| Compound | Symmetry | Case | Functional | Remark | Result |
|---|---|---|---|---|---|
| NiAsS (nickel arsenic sulfide) | Pca2_1 | - | DFT (LDA) | - | mean density of states in a window of roughly ±0.4 eV centred on E_F 0.551 states/eV per atom |
| Ti2Co2In | P4/mbm | (100) slab, 10.5 Å thick layer | SevenNet-0 (machine-learned potential) | - | surface energy per unit area 1.40 J/m2 |
| CsBaTeF | P4/nmm | - | vdW-DF3-opt2 | - | cell volume per atom 33.5 Å^3/atom |
| Hf2Pd | Fd-3m | neutral v_Pd, 24-atom cell, Pd-rich growth conditions | DFT-PBEsol | - | ΔE_f 2.74 eV |
| TiTaO4 | P2/c | (001) slab, 5.0 Å thick layer | DFT-r2SCAN | - | conduction band minimum below the vacuum level 4.07 eV |
| MnHfF6 | Fm-3m | neutral v_F, 32 atoms per supercell | PBEsol+DMFT | - | maximum long-time d-shell magnetic moment in the paramagnetic phase 4.916 Bohr magnetons; maximum equal-time d-shell moment 4.925 Bohr magnetons |
| HgZn4SeTe4 | Cm | (010) slab, 8.6 Å thick layer | PET-MAD-S 1.6 (machine-learned potential) | - | surface energy per unit area 0.30 J/m2 |
| Ti2WAl | P4/mmm | (110) slab, 4.6 Å thick layer | DFT-HSE06 | - | calculated VBM–CBM gap 0.00 eV |
| Hf3ZrC2N2 | P4mm | neutral Hf vacancy (site 1 of 3), 32-atom cell, from the pure elements | DFT-r2SCAN | doubtful | ΔE_f 7.03 eV |
| TiCoAl5 | P4/mmm | neutral Co_Al (11-fold site), pure-element reservoirs, 28-atom supercell | DFT-HSE06 | doubtful: it includes the strain energy of another functional's geometry | ΔE_f 1.25 eV |
| WO2F2 (tungsten difluoride dioxide) | Cc | free-standing 2D crystal, 1L | DFT-HSE06 | - | conduction band minimum below the vacuum level 6.52 eV |
| YbCu2Si2 | I4/mmm | (100) surface, 5.9 Å film | r²SCAN+SOC | - | mean density of states in a window of roughly ±0.2 eV centred on E_F 2.529 states/eV per atom |
| BeCu2I4 | I-42m | (101) slab, 15.8 Å thick layer | DFT-HSE06 | - | average nearest-neighbor distance 2.464 Å; height difference between the highest and lowest nuclei in the film 14.70 Å; smallest interatomic separation 2.370 Å |
| Ni4ZnO5 | - | slab model of the (001) surface, thickness ≈ 7 Å, indexed as {110} in the underlying cubic cell, Mn substituted for the outermost Ni | DFT-HSE06 | doubtful | calculated VBM–CBM gap 1.40 eV |
| In3SbTe2 (IST) | P-3m1 | P_Te, 1-in-8 replacement | DFT (LDA) | doubtful: it includes the strain energy of another functional's geometry | ΔE_sub 0.84 eV |
| Cu14ZnIn | P4/mmm | neutral v_Cu (site 4 of 5), pure-element reservoirs, 32-atom supercell | r²SCAN-L | doubtful: it includes the strain energy of another functional's geometry | ΔE_f 1.06 eV |